bare W(110), reaction HfCl4 → HfCl3* + Cl* at a full inhibitor layer of 1-hexene (bound by BuCHCH2 → C6H11* + ½ H2; 3.4 per nm²), less one molecule per cell,, 1.48 nm² cell
functional: optB88-vdW//r2SCAN+rVV10
remark: not checked against measurements; the inhibitors move aside, over an unknown barrier; the top may be a constrained point on the way into the layer
E_TS − E(separated reactants): -0.49 eV
ΔE_TS = E_TS(with inhibitor) − E_TS(without inhibitor), best site on each surface: 1.95 eV

non-crystalline SiO₂ with 4.1 surface OH groups per square nanometer, reaction O-H* + Ru(EtCp)2 → O-Ru(EtCp)* + EtCpH (Ru(EtCp)2 = bis(ethylcyclopentadienyl)ruthenium) at a full inhibitor layer of (dimethylamino)trimethylsilane (bound by SiMe3(NMe2) + H* → SiC3H9* + C2H7N; 2.8 per nm²), less one molecule per cell,, 1.45 nm² surface unit cell
functional: HSE06-D3(BJ)//r2SCAN+rVV10
remark: not checked against measurements; one patch of a glass that a learned potential made; the slab has a lower form
E_TS − E(separated reactants): 2.00 eV
activation barrier from the adsorbed state: 2.84 eV
energy of the adsorbed products relative to the separated reactants: 0.99 eV
energy of the separated products relative to the separated reactants: 2.12 eV

amorphous silicon oxycarbide with 9% C and no H (modelled as Si42C10O64), reaction Si-O + NH3 → Si-NH2 + H-O of one molecule with one Si-O bond, at one 1.61 Å bond picked as typical, with the attacked Si bonded to 4 O, and the leaving O to 2 Si at an angle of 129° to the bond
functional: r2SCAN on r2SCAN+rVV10 geometries
remark: barely checked against measurements; the glass is a bond-switching model; probably about 0.2 eV too low, to judge by coupled cluster on molecules; the attacked bond doesn't fully break
energy of the transition state with respect to the separated reactants (free molecule and glass): 1.91 eV
ΔE‡ relative to the molecule's lowest minimum beside the bond: 2.17 eV

non-crystalline Si₃N₄ with 4.3 surface NH₂ and 4.3 surface NH per square nanometer, reaction N-H* + Hf(NMe2)4 → N-Hf(NMe2)3* + HNMe2 (Hf(NMe2)4 = tetrakis(dimethylamido)hafnium) at a full inhibitor layer of acetylacetone (enol) (bound by Hacac + NH2* → C5H7O2* + NH3; 3.4 per nm²), 1.16 nm² surface unit cell
functional: r2SCAN+rVV10
remark: not checked against measurements; from a constrained structure, not a true saddle; its edge-sharing tetrahedra may be unusually reactive; one patch of a glass that a learned potential made; the slab has a lower form
E_TS − E(separated reactants): 4.83 eV
activation barrier from the adsorbed state: 5.86 eV
ΔE_TS = E_TS(with inhibitor) − E_TS(without inhibitor), best site on each surface: 5.74 eV

bare ruthenium(0001), reaction HfCp2Cl2 → C10H9Cl2Hf* + H* (by C-H scission; HfCp2Cl2 = dichlorobis(cyclopentadienyl)hafnium) at a full inhibitor layer of butanethiol (bound by BuSH → C4H9S* + ½ H2; 5.7 per nm²), less one molecule per cell,, 1.57 nm² surface unit cell
functional: optB88-vdW//r2SCAN+rVV10
remark: not checked against measurements; an unconfirmed saddle
E_TS − E(separated reactants): 0.85 eV
activation barrier from the adsorbed state: 1.67 eV
ΔE_TS = E_TS(with inhibitor) − E_TS(without inhibitor), best site on each surface: 2.23 eV

non-crystalline Al₂O₃ with 7.2 surface OH groups per square nanometer, reaction [C6H5O]* + MoCl5 → Cl* + [C6H5O]MoCl4 at a full inhibitor layer of phenol (bound by phenol + OH* → C6H5O* + H2O; 3.6 per nm²), less one molecule per cell,, 1.11 nm² surface unit cell
functional: r2SCAN+rVV10
remark: not checked against measurements; from a constrained structure, not a true saddle; one patch of a glass that a learned potential made; the products lie above the transition state; the slab has a lower form
E_TS − E(separated reactants): -0.27 eV

organosilicate glass (SiCOH) with one methyl group to three Si (modelled as Si30C10O55H30), reaction Si-CH3 + NH3 → Si-NH2 + CH4 of one molecule with one Si-CH3 bond, at one 1.83 Å bond picked for a low product, with the attacked Si bonded to 3 O and 1 C, and the leaving C to 3 H and 1 Si at angles of 109°, 112° and 113° to the bond
functional: PBE0-D3(BJ) on r2SCAN+rVV10 geometries
remark: barely checked against measurements; the glass is a bond-switching model; probably about 0.2 eV too low, to judge by coupled cluster on molecules
energy of the transition state with respect to the separated reactants (free molecule and glass): 2.11 eV
ΔE‡ relative to the molecule's lowest minimum beside the bond: 2.09 eV

bare molybdenum(110), reaction MoO2Cl2 → MoO2Cl* + Cl* at a full inhibitor layer of 1-hexyne (bound by BuCCH → C6H9* + ½ H2; 5.9 per nm²), less one molecule per cell,, 1.54 nm² surface unit cell
functional: optB88-vdW//r2SCAN+rVV10
remark: not checked against measurements; from a constrained structure, not a true saddle; the top may be a constrained point on the way into the layer
E_TS − E(separated reactants): -0.24 eV

Ru(0001) surface covered by disordered RuO₂ with 3.8 OH/nm² (Ru native-oxide model), reaction MoOCl4 → MoCl4* + O*, 1.57 nm² surface unit cell
functional: r2SCAN+rVV10
remark: this method missed its lab check on barriers; one patch of a glass that a learned potential made; the reference surface relaxed to a lower form; the surface rearranged as it relaxed
E_TS − E(separated reactants): -1.53 eV

bare TiN(100), reaction Ru(chd)(CO)3 → C9H7O3Ru* + H* (by C-H scission, on the surface's metal atoms; Ru(chd)(CO)3 = tricarbonyl(1,3-cyclohexadiene)ruthenium) at a full inhibitor layer of butanethiol (bound by BuSH → C4H9S* + ½ H2; 5.6 per nm²), 1.78 nm² cell
functional: r2SCAN+rVV10
remark: not checked against measurements; from a constrained structure, not a true saddle; the inhibitors move aside, over an unknown barrier; the reference layer relaxed to a lower form
E_TS − E(separated reactants): 5.10 eV
ΔE_TS = E_TS(with inhibitor) − E_TS(without inhibitor), best site on each surface: 5.45 eV

bare Pt(111), reaction MoCp2H2 → C10H11Mo* + H* (by C-H scission; MoCp2H2 = bis(cyclopentadienyl)dihydridomolybdenum), 1.07 nm² cell
functional: optB88-vdW//r2SCAN+rVV10
remark: r2SCAN+rVV10 missed its lab check on barriers; its electronic state is in doubt
E_TS − E(separated reactants): -2.11 eV

bare Cu(111), reaction [C6H13S]* + Hf(NMe2)4 → NMe2* + [C6H13S]Hf(NMe2)3 (Hf(NMe2)4 = tetrakis(dimethylamido)hafnium) at a full inhibitor layer of hexanethiol (bound by HexSH → C6H13S* + ½ H2; 6.1 per nm²), 1.48 nm² cell
functional: r2SCAN+rVV10
remark: not checked against measurements; a surface atom is drawn up, over an unknown barrier; an inhibitor lifts off the surface, over an unknown barrier; from a constrained structure, not a true saddle
E_TS − E(separated reactants): 3.44 eV
activation barrier from the adsorbed state: 3.92 eV

amorphous carbon-doped silicon oxide (SiCOH) with a methyl/Si molar ratio of unity (represented by Si₂₂C₂₂O₃₃H₆₆), reaction Si-O + H2O → Si-OH + H-O of one molecule with one Si-O bond, site selected for a low-energy activated complex, Si–O distance 1.62 Å, first shell of 3 O and 1 C for the attacked Si and 2 Si for the leaving O, Si–O–Si = 152°
functional: r2SCAN on r2SCAN+rVV10 geometries
remark: barely checked against measurements; the glass is a bond-switching model; probably about 0.2 eV too low, to judge by coupled cluster on molecules
energy of the transition state with respect to the separated reactants (free molecule and glass): 1.19 eV
ΔE‡ relative to the molecule's lowest minimum beside the bond: 1.29 eV

non-crystalline HfO₂ with 6.7 surface OH groups per square nanometer, reaction [C6H5S]* + HfCl4 → Cl* + [C6H5S]HfCl3 at a full inhibitor layer of benzenethiol (bound by PhSH + OH* → C6H5S* + H2O; 4.2 per nm²), less one molecule per cell,, 1.19 nm² surface unit cell
functional: ωB97M-V//r2SCAN+rVV10
remark: not checked against measurements; from a constrained structure, not a true saddle; one patch of a glass that a learned potential made; the products lie above the transition state
E_TS − E(separated reactants): -0.79 eV

hydrogenated amorphous silicon carbide (SiC:H) with 42% H (modelled as Si40C44H60), reaction Si-CH3 + NH3 → Si-NH2 + CH4 of one molecule with one Si-CH3 bond, lowest found in a search over such bonds
functional: PBE0-D3(BJ) on r2SCAN+rVV10 geometries
remark: barely checked against measurements; the glass is a bond-switching model; probably about 0.2 eV too low, to judge by coupled cluster on molecules
energy of the transition state with respect to the separated reactants (free molecule and glass): 1.78 eV